Q: What does PBEsol on rescaled r2SCAN geometries give for an added oxygen atom in amorphous Zr41Si11N48 (mean over cells, without zero-point energy) (remark: not checked against measurements; leaves out a cell with no converged saddle; for H in metallic glasses such barriers are mostly above the measured ones; a learned potential made the glass)?
A: The activation energy for permeation per atom relative to triplet O2 gas is -2.33 eV.

Q: What does RPBE on rescaled r2SCAN geometries give for an extra B atom in amorphous Ti35Si22N43 (in one cell, at the highest saddle of the easiest endless path, with nearby atoms N 1.90, Si 1.96, Ti 2.03, Si 2.09, Ti 2.16, Ti 2.24 Å away, without zero-point energy) (remark: not checked against measurements; for H in metallic glasses such barriers are mostly above the measured ones; a learned potential made the glass)?
A: The permeation activation energy of boron per atom, relative to α-rhombohedral B is 2.14 eV.

Q: What does RPBE on rescaled r2SCAN geometries give for an extra C atom in amorphous Ru80P20 (in one cell, at the highest saddle of the easiest endless path, with nearby atoms Ru 1.90, Ru 1.91, Ru 1.95, Ru 2.37 Å away, without zero-point energy) (remark: not checked against measurements; for H in metallic glasses such barriers are mostly above the measured ones; a learned potential made the glass)?
A: The activation energy for permeation per atom, referenced to carbon in diamond is 1.77 eV and the diffusivity activation energy (Ea) is 1.31 eV.

Task: estimate the PBEsol on rescaled r2SCAN geometries result for an extra C atom in amorphous TaC (in one cell, at the highest saddle of the easiest endless path, with nearby atoms C 1.46, Ta 2.01, Ta 2.04, Ta 2.11 Å away, without zero-point energy) (remark: not checked against measurements; a cell of the glass isn't fully settled; the settled glass's own saddles weren't calculated, which makes the barrier unsure; the chain of hops may not join up in DFT; exchange with the host's own atoms wasn't searched, and may be easier; for H in metallic glasses such barriers are mostly above the measured ones; a learned potential made the glass).
Answer: activation energy for permeation per atom, referenced to carbon in diamond 2.77 eV

Task: estimate the RPBE on rescaled r2SCAN geometries result for an added nitrogen atom in amorphous Ru72B28 (in one cell, at the highest saddle of the easiest endless path, with nearby atoms B 1.57, Ru 2.01, Ru 2.01, Ru 2.02, Ru 2.04, Ru 2.49 Å away, without zero-point energy) (remark: not checked against measurements; an unconverged hop may be higher; for H in metallic glasses such barriers are mostly above the measured ones; a learned potential made the glass).
Answer: permeation activation energy EP per atom with respect to N2 gas 2.13 eV

Q: What does PBEsol on rescaled r2SCAN geometries give for an extra S atom in amorphous WN (in one cell, at the highest saddle of the easiest endless path, with nearby atoms N 2.31, W 2.33, W 2.36, N 2.39, W 2.42, N 2.57, N 2.59, W 2.64, W 2.84 Å away, without zero-point energy) (remark: not checked against measurements; an unconverged hop may be higher; for H in metallic glasses such barriers are mostly above the measured ones; a learned potential made the glass)?
A: The activation energy for permeation per atom relative to triplet S2 gas is 2.95 eV and the diffusivity activation energy (Ea) is 4.24 eV.

Task: estimate the RPBE on rescaled r2SCAN geometries result for an added chlorine atom in amorphous Ta50Si20N30 (in one cell, at the highest saddle of the easiest endless path, with nearby atoms Ta 2.24, Si 2.40, Ta 2.41, N 2.51, Ta 2.54 Å away, without zero-point energy) (remark: not checked against measurements; for H in metallic glasses such barriers are mostly above the measured ones; a learned potential made the glass).
Answer: permeation activation energy EP per atom with respect to Cl2 gas 4.34 eV

Q: What does r²SCAN give for an added chlorine atom in amorphous TiN (mean over cells, without zero-point energy) (remark: not checked against measurements; one hop may have a higher saddle; an unconverged hop may be higher; the chain of hops may not join up in DFT; for H in metallic glasses such barriers are mostly above the measured ones; a learned potential made the glass)?
A: The permeation activation energy EP per atom with respect to Cl2 gas is 2.19 eV.

Task: estimate the PBEsol on rescaled r2SCAN geometries result for an added boron atom in amorphous Ta4N5 (in one cell, at the highest saddle of the easiest endless path, with nearby atoms N 1.44, N 1.46, Ta 2.36, Ta 2.39, Ta 2.41, Ta 2.62, Ta 2.77 Å away, without zero-point energy) (remark: not checked against measurements; the chain of hops may not join up in DFT; for H in metallic glasses such barriers are mostly above the measured ones; a learned potential made the glass).
Answer: permeation activation energy of boron per atom, relative to α-rhombohedral B 2.29 eV

Task: estimate the RPBE on rescaled r2SCAN geometries result for an added sulfur atom in amorphous Ti35Si22N43 (mean over cells, without zero-point energy) (remark: not checked against measurements; the glass itself settled at a saddle, which makes this unsure; for H in metallic glasses such barriers are mostly above the measured ones; a learned potential made the glass).
Answer: activation energy for permeation per atom relative to triplet S2 gas 1.51 eV

Task: estimate the PBEsol on rescaled r2SCAN geometries result for an added carbon atom in amorphous Ti47N33O20 (in one cell, at the highest saddle of the easiest endless path, with nearby atoms N 1.38, Ti 1.97, Ti 1.98, Ti 2.02 Å away, without zero-point energy) (remark: not checked against measurements; an unconverged hop may be higher; for H in metallic glasses such barriers are mostly above the measured ones; a learned potential made the glass).
Answer: activation energy for permeation per atom, referenced to carbon in diamond 3.45 eV

Task: estimate the r²SCAN result for an extra Cl atom in amorphous TaC (mean over cells, without zero-point energy) (remark: not checked against measurements; an unconverged hop may be higher; leaves out a cell with no converged saddle; for H in metallic glasses such barriers are mostly above the measured ones; a learned potential made the glass).
Answer: permeation activation energy EP per atom with respect to Cl2 gas 4.21 eV

Task: estimate the r²SCAN result for an added hydrogen atom in amorphous Ru80P20 (in one cell, at the highest saddle of the easiest endless path, with nearby atoms Ru 1.69, Ru 1.71, Ru 1.75 Å away, without zero-point energy) (remark: this method missed its lab check on diffusion barriers; for H in metallic glasses such barriers are mostly above the measured ones; a learned potential made the glass).
Answer: permeation activation energy EP per atom with respect to H2 gas 0.69 eV and diffusivity activation energy (Ea) 0.63 eV

Task: estimate the RPBE on rescaled r2SCAN geometries result for an added oxygen atom in amorphous Ta39Al14N47 (in one cell, at the highest saddle of the easiest endless path, with nearby atoms Al 1.90, Al 1.94, Ta 1.99 Å away, without zero-point energy) (remark: not checked against measurements; an unconverged hop may be higher; for H in metallic glasses such barriers are mostly above the measured ones; a learned potential made the glass).
Answer: activation energy for permeation per atom relative to triplet O2 gas -1.74 eV

Q: What does PBEsol on rescaled r2SCAN geometries give for an added oxygen atom in amorphous NbN (in one cell, at the highest saddle of the easiest endless path, with nearby atoms Nb 2.09, Nb 2.13, Nb 2.21, Nb 2.29, Nb 2.36 Å away, without zero-point energy) (remark: not checked against measurements; a cell of the glass isn't fully settled; the settled glass's own saddles weren't calculated, which makes the barrier unsure; for H in metallic glasses such barriers are mostly above the measured ones; a learned potential made the glass)?
A: The activation energy for permeation per atom relative to triplet O2 gas is -1.30 eV and the diffusivity activation energy (Ea) is 2.72 eV.